{"compound": "Ca3Ni7Zn2", "space_group": "C2/m", "method": "r2SCAN+rVV10", "density of states within about 0.4 eV of the Fermi energy [states/eV per atom]": 0.721}